[TPSS] Al2YLaO6 in Imm2: calculated band gap = 4.19 eV
[MACE-MPA-0 (machine-learned potential)] Cd2La2Ge in Cmcm (remark: without LO-TO splitting): highest zone-center phonon frequency = 157 cm-1
[PBEsol] Al4Fe3 in I4/mmm: volume = 12.4 Å³/atom
[HSE06] Pt4MgCa in F-43m, on the lattice of CaMgNi4: density of states within about 0.2 eV of the Fermi level = 0.472 states/eV per atom
[PBEsol] Co6Mn5Fe in C2/m (remark: doubtful): density = 9.334 g/cm³, mean distance to the nearest neighbour = 2.409 Å, lattice constant a = 8.456 Å, lattice constant b = 4.841 Å, lattice constant c = 7.264 Å, β of the conventional cell = 125.0 °
[PET-OMAD-S (machine-learned potential)] Cd2GeSe4 in Aem2: bulk modulus = 36 GPa
[PBEsol+DMFT] RhSrCl6 in R-3m: largest lasting moment of a d shell in the paramagnet = 0.750 μB, largest instantaneous moment of a d shell = 1.416 μB
[r2SCAN] Ti5LuHfSc in Amm2: volume = 20.0 Å³/atom
[r2SCAN] Ba3ZrTi2O9 in Pmm2, at 6 GPa: volume = 13.2 Å³/atom
[OFR2] SnCuAu2 in P4/mmm: density of states within about 0.2 eV of the Fermi level = 0.311 states/eV per atom, mean Fermi velocity = 10.27 10⁵ m/s
[r²SCANh] TeO2 in C2: calculated band gap = 3.84 eV; vs expt.: TeO2 (α, P41212): optical gap 3.75 eV
[r²SCAN+D3(BJ)] C8H6N2O2Se4 in P-1: volume = 13.1 Å³/atom
[N12] IrTa9 in C2/m, -1% uniaxial strain along [010]: density of states within about 0.2 eV of the Fermi level = 0.919 states/eV per atom
[PBEsol] Sc2TiLaO6 in R3: volume = 12.3 Å³/atom
[PET-OMat-S (machine-learned potential)] MnZnGe in P4/nmm (remark: not the ground state): shear modulus (Hill average) = 50.55 GPa, Young's modulus (Hill average) = 131.1 GPa, elastic constant C11 = 158.7 GPa, elastic constant C12 = 92.75 GPa, elastic constant C13 = 60.25 GPa, elastic constant C33 = 224.0 GPa
[PBEsol] CuPdPtFe in F-43m: lowest optical phonon at the zone centre (negative if imaginary) = 137.3 cm⁻¹
[PET-OMat-S (machine-learned potential)] Mo2NbSiN2 in P4mm: volume = 12.4 Å³/atom
[SevenNet-0 (machine-learned potential)] TlMgO6Br in P312: volume = 12.4 Å³/atom
[PBEsol] LaMg6Ca in P-6m2: lattice constant a = 6.834 Å, lattice constant c = 5.250 Å, density = 2.540 g/cm³, mean distance to the nearest neighbour = 3.258 Å
[r²SCAN+D3(BJ)] C7H5P in Pc (remark: doubtful): hole mass (harmonic mean over directions) = 2.602 m_e
[TM] Sn2Ag2Ca3Sb4 in P-3m1 (remark: doubtful: it includes the strain energy of another functional's geometry): formation energy = -0.50 eV/atom
[PET-OMAD-S (machine-learned potential)] Pd2ZrMg in Cmmm, +3% biaxial strain in the (100) plane (remark: doubtful: it relaxed to a cell whose proportions differ from the given one's by over 8%): energy relative to the unstrained cell = 10.90 meV/atom, mean in-plane stress, positive in tension = 3.388 GPa
[PET-OMat-S (machine-learned potential)] Ni7W in Fm-3m (remark: without LO-TO splitting): highest zone-center phonon frequency = 274 cm-1
[vdW-DF-cx] ZrLi3NaSe2S2 in Cmm2: formation energy = -1.35 eV/atom